{"compound": "Mg₂AgAlS₄", "space_group": "Aem2", "method": "SOGGA11", "mean atomic volume [Å³/atom]": 22.7}
{"compound": "Cu₄Si", "space_group": "I4/m", "system": "uniaxial strain ε = -1% along [110]", "method": "HSE12", "mean atomic volume [Å³/atom]": 11.9}
{"compound": "In₅GaP₃Sb₃", "space_group": "Pmm2", "method": "PBEsol", "mean atomic volume [Å³/atom]": 28.8}
{"compound": "LuScS₂", "space_group": "P3̄m1", "method": "PET-OMat-S (machine-learned potential)", "mean atomic volume [Å³/atom]": 18.8}
{"compound": "TiCo6Al6", "space_group": "Immm", "method": "SevenNet-l3i5 (machine-learned potential)", "mean atomic volume [Å³/atom]": 12.8}
{"compound": "FeNiTi₂O₆", "space_group": "R3", "method": "SevenNet-0 (machine-learned potential)", "mean atomic volume [Å³/atom]": 10.6}
{"compound": "TiPt₂Al₄", "space_group": "R3̄m", "system": "under biaxial strain of +0.75% in the (112̄0) plane", "method": "SevenNet-l3i5 (machine-learned potential)", "mean atomic volume [Å³/atom]": 16.0}
{"compound": "H₄Hg₂N₂BrCl", "space_group": "Pmm2", "system": "under biaxial strain of -1.2% in the (001) plane", "method": "PET-OMAD-S (machine-learned potential)", "mean atomic volume [Å³/atom]": 15.3}